Task: estimate the r2SCAN+rVV10 result for the reaction Ru(cymene)(chd·H)* + H2 → Ru(chd·H)(H2)* + cymene (with the co-reactant's H-H bond parted) on hydroxylated monoclinic ZrO2(-111), with 4.5 bridging OH per nm², carrying the product of O-H* + Ru(cymene)(chd) → O-Ru(cymene)(chd·H)* (1.33 nm² cell) (remark: the saddle covers only part of the step).
Answer: Ru–H separation at the saddle point for the bond that forms 2.28 angstrom, smallest of the 6 scissile ruthenium–carbon bond distances at the transition state 2.18 angstrom, longest ruthenium–carbon distance in the transition state among the 6 such bonds broken in the reaction 3.50 angstrom and minimum possible magnitude of the transition state's imaginary frequency 133 1/cm